compound; space group; case; method; remark; result
monoclinic hafnium oxide; -; fluorine–vacancy defect pair (F_O–V_O), 4-fold Hf-coordinated O site (mean distance 2.20 Å) and 3-fold Hf-coordinated O site (mean distance 2.08 Å), total magnetic moment 1 μB for q = 0 and 0 μB for q = -1; DD-r²SCAN; "the host also self-traps holes; such values missed their lab check"; emission FWHM at 0 K for hole capture in charge state -1 0.46 eV
quartz (silica); P3_221, #154; aluminum at the silicon position (Al_Si), spin-polarized, total moment 1 μB at charge state 0 and 0 μB at charge state -1; HISS; such values missed their lab check; "free-to-bound emission linewidth at 0 K (electron capture in charge state 0) 0.78 eV; emission FWHM at 0 K for hole capture in charge state -1 0.52 eV"
c-silicon; -; selenium–selenium defect pair (Se_Si–Se_Si), spin-polarized, total moment 0 μB at charge state +2 and 1 μB at charge state +1; DD-r²SCAN; such values missed their lab check; "free-to-bound emission linewidth at 0 K (electron capture in charge state +2) 0.06 eV; emission FWHM at 0 K for hole capture in charge state +1 0.06 eV"
β-silicon nitride; -; osmium at the silicon position (Os_Si), spin-polarized, total moment 0 μB at charge state -2 and 1 μB at charge state -3; r2SCAN; "one charge is never the lowest (negative U); the spin is unsure; such values missed their lab check"; "free-to-bound emission linewidth at 0 K (electron capture in charge state -2) 0.48 eV; emission FWHM at 0 K for hole capture in charge state -3 0.54 eV"
wurtzite gallium nitride; P6_3mc, #186; nitrogen self-interstitial (N_i), spin-polarized, total moment 1 μB at charge state +2 and 2 μB at charge state +1; HISS; such values missed their lab check; free-to-bound emission linewidth at 0 K (electron capture in charge state +2) 0.56 eV
monoclinic gallium oxide; -; nitrogen at the oxygen position (N_O), O site in a shell of 4 Ga, mean radius 2.01 Å, charge states 0 and -1 with net moments of 1 μB and 0 μB respectively, the 0 state being metastable; HISS; such values missed their lab check; free-to-bound emission linewidth at 0 K (electron capture in charge state 0) 0.59 eV
4H-silicon carbide; -; beryllium at the carbon position (Be_C), at the k site of C, total magnetic moment 2 μ_B for q = 0 and 1 μ_B for q = -1; HISS; "the same atoms are lower as another defect; the spin is unsure; such values missed their lab check"; "free-to-bound emission linewidth at 0 K (electron capture in charge state 0) 0.42 eV; emission FWHM at 0 K for hole capture in charge state -1 0.42 eV"
alpha-alumina; R-3c, #167; rhodium interstitial defect (Rh_i), spin-polarized, total moment 2 μB at charge state +1 and 1 μB at charge state 0; HSE06; such values missed their lab check; emission FWHM at 0 K for hole capture in charge state 0 0.65 eV
c-indium oxide; -; vacancy–vacancy defect pair (V_O–V_O), μ_tot(q = +3) = 1 μB, μ_tot(q = +2) = 0 μB, q = +3 in a metastable atomic configuration; HSE06; "one charge is never the lowest (negative U); the pair isn't bound at some charges; such values missed their lab check"; free-to-bound emission linewidth at 0 K (electron capture in charge state +3) 0.35 eV
diamond-cubic germanium; Fd-3m, #227; silver at a substitutional site (Ag_Ge), spin-polarized, total moment 1 μB at charge state 0 and 2 μB at charge state -1; HSE06; "the spin is unsure; such values missed their lab check"; "free-to-bound emission linewidth at 0 K (electron capture in charge state 0) 0.06 eV; emission FWHM at 0 K for hole capture in charge state -1 0.04 eV"
monoclinic zirconia; -; ruthenium at the zirconium position (Ru_Zr), spin-polarized, total moment 3 μB at charge state +1 and 2 μB at charge state 0; HSE06; "the host also self-traps holes; such values missed their lab check"; emission FWHM at 0 K for hole capture in charge state 0 0.50 eV